At the r²SCAN level, BaSc$_3$(BO$_3$)$_4$ [R32] shows an elastic constant (C11) of 260 GPa, an elastic constant (C12) of 124 GPa, an elastic constant (C13) of 96.1 GPa, an elastic constant (C33) of 134 GPa, an elastic constant (C44) of 46.7 GPa and an elastic constant (C14) of 24.3 GPa. At the r²SCAN level, the gold tin arsenide AuSn$_3$As$_2$ [Immm] shows an elastic constant (C11) of 104 GPa, an elastic constant (C12) of 30.5 GPa, an elastic constant (C13) of 68.3 GPa, an elastic constant (C22) of 150 GPa, an elastic constant (C23) of 36.8 GPa and an elastic constant (C33) of 117 GPa. According to r²SCAN, the calcium yttrium hafnium oxide CaY$_2$HfO$_6$ [R3] has an elastic constant (C15) of 7.2 GPa. According to r2SCAN+U, the sodium cobalt chloride Na$_2$CoCl$_4$ [Pnma] has an elastic constant (C44) of 9.1 GPa, an elastic constant (C55) of 9.4 GPa and an elastic constant (C66) of 7.6 GPa. At the r²SCAN level, the neodymium iron silicide NdFeSi$_2$ [Cmcm] shows an elastic constant (C11) of 180 GPa, an elastic constant (C12) of 57.7 GPa, an elastic constant (C13) of 62.7 GPa, an elastic constant (C22) of 185 GPa, an elastic constant (C23) of 77.4 GPa and an elastic constant (C33) of 180 GPa. According to r2SCAN+rVV10, the tantalum niobium sulfide Ta$_2$NbS$_6$ [C2/m] has an elastic constant (C46) of 28.9 GPa. According to r²SCAN, SrPd$_2$Al$_3$ intermetallic [Cmcm] has an elastic constant (C44) of 54.9 GPa, an elastic constant (C55) of 38.7 GPa and an elastic constant (C66) of 36.2 GPa. At the r²SCAN level, the molybdenum manganese gallium nitride MoMn$_2$GaN [P4/mmm] shows an elastic constant (C11) of 243 GPa, an elastic constant (C12) of 94.5 GPa, an elastic constant (C13) of 102 GPa, an elastic constant (C33) of 409 GPa, an elastic constant (C44) of 73.8 GPa and an elastic constant (C66) of 85.4 GPa. According to r²SCAN, Sc$_4$Sb$_3$S [Cmmm] has an elastic constant (C11) of 136 GPa, an elastic constant (C12) of 27.0 GPa, an elastic constant (C13) of 63.4 GPa, an elastic constant (C22) of 175 GPa, an elastic constant (C23) of 28.9 GPa and an elastic constant (C33) of 129 GPa. According to r²SCAN, La$_{12}$SnGe$_4$S$_{28}$ [P1] has an elastic constant (C45) of 1.3 GPa, an elastic constant (C46) of 0.0 GPa and an elastic constant (C56) of 1.8 GPa. At the r2SCAN+rVV10 level, Rb3GeS3 [C2/m] shows an elastic constant (C11) of 46.4 GPa, an elastic constant (C12) of 11.7 GPa, an elastic constant (C13) of 16.5 GPa, an elastic constant (C22) of 36.8 GPa, an elastic constant (C23) of 15.6 GPa and an elastic constant (C33) of 42.0 GPa. According to r²SCAN, Ba3Bi2(PO4)4 [C2/c] has an elastic constant (C44) of 49.9 GPa, an elastic constant (C55) of 27.5 GPa, an elastic constant (C66) of 24.3 GPa, an elastic constant (C15) of -12.9 GPa, an elastic constant (C25) of -4.1 GPa and an elastic constant (C35) of -8.1 GPa. According to r²SCAN, BaZn2O3 [Immm] has an elastic constant (C11) of 183 GPa, an elastic constant (C12) of 115 GPa, an elastic constant (C13) of 75.8 GPa, an elastic constant (C22) of 179 GPa, an elastic constant (C23) of 87.7 GPa and an elastic constant (C33) of 234 GPa. According to r²SCAN, TiTaNb$_2$Mo intermetallic [P2$_1$/m] has an elastic constant (C46) of -9.1 GPa. At the r²SCAN level, WRu$_6$Al$_5$ intermetallic [Cmmm] shows an elastic constant (C11) of 419 GPa, an elastic constant (C12) of 149 GPa, an elastic constant (C13) of 156 GPa, an elastic constant (C22) of 412 GPa, an elastic constant (C23) of 161 GPa and an elastic constant (C33) of 403 GPa. According to r²SCAN, the lead oxide PbO$_2$ [I4$_1$/amd] has an elastic constant (C11) of 190 GPa, an elastic constant (C12) of 50.6 GPa, an elastic constant (C13) of 96.4 GPa, an elastic constant (C33) of 142 GPa, an elastic constant (C44) of 16.6 GPa and an elastic constant (C66) of 21.4 GPa.